Computed values

Within HSE06 on r2SCAN geometries, an O atom (neighbours Zn at 1.97 Å (which has 4 O), Zn at 2.03 Å (4 O), Zn at 2.04 Å (4 O), Zn at 2.14 Å (4 O); H at 2.28 Å; 2.28 Å from the defect) with the most spin in its sphere at interstitial H (charge 0; as H on metal; nearest metals Zn at 1.7 Å, Zn at 1.8 Å, Zn at 1.9 Å, Zn at 2.8 Å and Zn at 3.5 Å) in amorphous Ga-Zn-O with Ga:Zn = 1:2 (remark: a learned potential made the glass; the structure isn't a minimum in HSE06; this form is never the stable one in HSE06) is found to have a net s spin on the atom (in its PAW sphere) of 0.008 electrons and a net p spin on the atom (in its PAW sphere) of 0.217 electrons.

Within RPBE-D3//r2SCAN+rVV10, HBr adsorbed on bare Ge(100), with buckled dimers (p(2×2)) (coverage 0.78 per nm², reacted: split into Br (on Ge) and H (on Ge), 1 Br-H bond opened) (remark: the same calculation in r2SCAN+rVV10 missed its lab check) is found to have a reactive adsorption energy from the gas (negative if exothermic) of -1.73 eV.

the reaction Rh(acac)(cod)* + O* → Rh(cyclo[CCH2CH2CHCHCH2CH2CH])(acac)* + OH* on Rh(211) (acac: acetylacetonate, cod: 1,5-cyclooctadiene) was studied in rev-vdW-DF2 (remark: this method puts whole depositions too far uphill), where its reaction energy (each species adsorbed separately) equals -1.12 eV.

Within r2SCAN-D4//ωB97X-D3(BJ), dissociative ionization of gaseous CF2I2 into CFI2 + F⁺ + 2 e⁻ by electron impact is found to have a thermochemical threshold energy at 0 K of 22.12 eV.

Within rev-vdW-DF2, Cl(ads) on tetragonal MoSi2(112) with Si termination and 14.5 O(ads) per nm² already present (1.24 nm² surface supercell) (remark: the surface itself rearranges; the layer rearranges into a higher form than its reference, and a lower one may exist; the layer has a lower arrangement that the search missed; may include a further rebuilding of the surface) is found to have a net Bader charge on the adsorbate of -0.71 e, a work function change on adsorption of -0.34 eV and a highest harmonic wavenumber of the adsorbate of 393 cm-1.

a (11-20) slab in vacuum with 10 cation layers cleaved from bulk wurtzite ZnO (space group P6_3mc) (each face with 1 extra O in peroxide form per 29 Å² surface cell) was studied in r2SCAN on r2SCAN+rVV10 geometries (remark: not checked against measurements), where its surface energy (mean of both faces, relative to the crystal and free O2 at 0 K) equals 1.69 J/m2, its energy relative to the bulk wurtzite (P63mc) phase and free O2 at 0 K equals 306.9 meV per cation, its energy change from the bare film (per O added as a peroxide, taking up O2, negative if favorable) equals 0.953 eV and its magnitude of the difference between its faces' vacuum levels equals 0.00 eV.

Within PBEsol on r2SCAN+rVV10 geometries, a freestanding (-201)-oriented film of θ-phase Al2O3 (C2/m, 2 cation layers thick) (Miller indices referred to a 11.8 × 2.9 × 5.6 Å cell, clean surface) (remark: not checked against measurements) is found to have an energy of the crystal that it was cut from relative to the bulk α (corundum, R-3c) phase of 94.7 meV per cation.

Si3Ge (P-4m2) with B on 4.17% of the Si sites (1.5×10²¹ cm⁻³) (ordered alloy, periodic array of neutral dopants, site beside 4 Si, at the undoped r2SCAN lattice, site symmetry -42m, no spin-orbit coupling) was studied in TASK on r2SCAN geometries (remark: the same calculation in HSE06 missed its lab check; another form is close in energy, and other methods may prefer it), where its optical effective mass (undoped host with as many holes in rigid bands) equals 0.344 m_e and its unscreened plasma energy (undoped host with as many holes in rigid bands) equals 2.46 eV.

antipolar orthorhombic (Pbca) ZrO2 with Al on 6.25% of the cation sites and compensating vacancies on 1.56% of the O sites (clamped to the polar phase's (001) plane at +1% biaxial strain, in its own lowest orientation, one quasi-random Zr30Al2O63 cell) was studied in r2SCAN+rVV10, where its volume per cation site equals 33.66 Å³ and its mean in-plane stress (positive if tensile) equals 3.7 GPa.

One Kr atom in amorphous Si2N2O (at one cell's lowest site, centred 2.4 Å from the nearest atom of the undisturbed glass, closest contact Kr to O 2.65 Å, at rest) was studied in r2SCAN+rVV10 (remark: a learned potential made the glass), where its harmonic wavenumber of the guest with the glass held still (highest mode) equals 180 cm-1, its harmonic wavenumber of the guest with the glass held still (2nd highest mode) equals 140 cm-1 and its harmonic wavenumber of the guest with the glass held still (3rd highest mode) equals 70 cm-1.

Within B3LYP-D4/C-PCM, the third transition state in the aqueous cleavage of the Si-N bond of Si(NH2)3-NHSi(CH3)3 (a cluster model of SiCN) by acid hydrolysis with H3O⁺ (3 further explicit waters, etchant at 1 mol/L, associative path; at this point: 2 H transfers) is found to have a Si-N distance (bond to the leaving group) of 1.733 Å and a magnitude of the imaginary frequency of 842 cm-1.

a vertical heterostructure of one HfS2 monolayer on one polar α-In2Se3-type Ga2S3 monolayer (1×1 on 1×1 cells, the polar layer strained to fit) was studied in r2SCAN+rVV10 (remark: not checked against measurements), where its biaxial strain of the α-In2Se3-type Ga2S3 layer equals 0.96 %, its magnitude of the electrostatic potential step across a lone α-In2Se3-type Ga2S3 layer on this lattice equals 1.568 V and its biaxial strain of the HfS2 layer equals 0.00 %.